Calculated properties

orthorhombic Ba1 Ga3 Ir1 (No. 74), 193Ir Mössbauer effect | r2SCAN | quadrupole splitting (Ir) -1.77 mm/s | field gradient Vzz (Ir) -10.9 ×10²¹ V/m² | field gradient's asymmetry (Ir) 0.55
Mg4AuZn (I422), 197Au Mössbauer spectrum | r2SCAN | quadrupole splitting (Au) -1.07 mm/s | field gradient Vzz (Au) -10.0 ×10²¹ V/m² | field gradient's asymmetry (Au) 0.00
orthorhombic B2 Ir1 La1 Ru2 (No. 65), 193Ir Mössbauer effect | r2SCAN | quadrupole splitting (Ir) -3.09 mm/s | field gradient Vzz (Ir) -20.1 ×10²¹ V/m² | field gradient's asymmetry (Ir) 0.01
orthorhombic Al1 Ir1 Sc1 (No. 62), 193Ir Mössbauer effect | r2SCAN | quadrupole splitting (Ir) 1.55 mm/s | field gradient Vzz (Ir) 9.53 ×10²¹ V/m² | field gradient's asymmetry (Ir) 0.60
orthorhombic Au1 Mg6 Pd5 (No. 65), 197Au Mössbauer effect | r2SCAN | quadrupole splitting (Au) 0.10 mm/s
orthorhombic Ir2 Rh3 W1 (No. 59), 193Ir Mössbauer effect | r2SCAN | quadrupole splitting (Ir) 1.54 mm/s | field gradient Vzz (Ir) 9.87 ×10²¹ V/m² | field gradient's asymmetry (Ir) 0.22
hexagonal Al2 Ir1 Zr6 (No. 189), 193Ir Mössbauer effect | r2SCAN | quadrupole splitting (Ir) 7.31 mm/s | field gradient Vzz (Ir) 47.4 ×10²¹ V/m² | field gradient's asymmetry (Ir) 0.00
Y3AgAu2Zn2In (Amm2), 197Au Mössbauer spectrum | r2SCAN | quadrupole splitting (Au) 2.96 mm/s | field gradient Vzz (Au) 27.7 ×10²¹ V/m² | field gradient's asymmetry (Au) 0.22
Na4Rh3IrSe8 (R-3m), 193Ir Mössbauer spectrum | r2SCAN | quadrupole splitting (Ir) 1.36 mm/s | field gradient Vzz (Ir) 8.80 ×10²¹ V/m² | field gradient's asymmetry (Ir) 0.00
Ba3Ir4Zn4 (I-43m), 193Ir Mössbauer spectrum | r2SCAN | quadrupole splitting (Ir) -4.15 mm/s | field gradient Vzz (Ir) -26.9 ×10²¹ V/m² | field gradient's asymmetry (Ir) 0.00
NiIr2Ga3 (P4/mmm), 193Ir Mössbauer spectrum | r2SCAN | quadrupole splitting (Ir) 0.88 mm/s | field gradient Vzz (Ir) 5.73 ×10²¹ V/m² | field gradient's asymmetry (Ir) 0.00
tetragonal Au1 Nb2 Sn1 (No. 123), 197Au Mössbauer effect | r2SCAN | quadrupole splitting (Au) -2.83 mm/s | field gradient Vzz (Au) -26.7 ×10²¹ V/m² | field gradient's asymmetry (Au) 0.00
orthorhombic Au1 Cd1 Sr1 (No. 62), 197Au Mössbauer effect | r2SCAN | quadrupole splitting (Au) 2.39 mm/s | field gradient Vzz (Au) 20.5 ×10²¹ V/m² | field gradient's asymmetry (Au) 0.79
orthorhombic Au1 Sb2 Sn1 (No. 65), 197Au Mössbauer effect | r2SCAN+rVV10 | quadrupole splitting (Au) 1.19 mm/s | field gradient Vzz (Au) 10.8 ×10²¹ V/m² | field gradient's asymmetry (Au) 0.51
tetragonal Au2 Er1 (No. 139), 197Au Mössbauer effect | r2SCAN | quadrupole splitting (Au) -1.34 mm/s | field gradient Vzz (Au) -12.6 ×10²¹ V/m² | field gradient's asymmetry (Au) 0.00
tetragonal Au1 Cu1 Ga1 (No. 131), 197Au Mössbauer effect | r2SCAN | quadrupole splitting (Au) 3.47 mm/s | field gradient Vzz (Au) 32.3 ×10²¹ V/m² | field gradient's asymmetry (Au) 0.28
rhombohedral Au2 Sc2 Zn15 (No. 166), 197Au Mössbauer effect | r2SCAN | quadrupole splitting (Au) 0.29 mm/s | field gradient Vzz (Au) 2.76 ×10²¹ V/m² | field gradient's asymmetry (Au) 0.00
monoclinic Au1 Ca1 In3 (No. 11), 197Au Mössbauer effect | r2SCAN | quadrupole splitting (Au) -1.49 mm/s | field gradient Vzz (Au) -12.9 ×10²¹ V/m² | field gradient's asymmetry (Au) 0.75
monoclinic Au1 Ir1 Sr3 (No. 12), 197Au Mössbauer effect | r2SCAN | quadrupole splitting (Au) 1.66 mm/s | field gradient Vzz (Au) 14.1 ×10²¹ V/m² | field gradient's asymmetry (Au) 0.81
Ca3AuGa3 (C2/m), 197Au Mössbauer spectrum | r2SCAN | quadrupole splitting (Au) 2.06 mm/s | field gradient Vzz (Au) 19.4 ×10²¹ V/m² | field gradient's asymmetry (Au) 0.05
LaIrIn2Te (P4/mmm), 193Ir Mössbauer spectrum | r2SCAN+rVV10 | quadrupole splitting (Ir) 12.07 mm/s | field gradient Vzz (Ir) 78.3 ×10²¹ V/m² | field gradient's asymmetry (Ir) 0.00
orthorhombic Fe1 Ir1 Pt2 (No. 65), 193Ir Mössbauer effect | r2SCAN | quadrupole splitting (Ir) 0.50 mm/s | field gradient Vzz (Ir) 3.01 ×10²¹ V/m² | field gradient's asymmetry (Ir) 0.67
hexagonal Al3 Au1 Si2 Sr3 (No. 189), 197Au Mössbauer effect | r2SCAN | quadrupole splitting (Au) 0.15 mm/s | field gradient Vzz (Au) 1.44 ×10²¹ V/m² | field gradient's asymmetry (Au) 0.00
PrAuSn (P63mc), 197Au Mössbauer spectrum | r2SCAN | quadrupole splitting (Au) 1.16 mm/s | field gradient Vzz (Au) 10.9 ×10²¹ V/m² | field gradient's asymmetry (Au) 0.00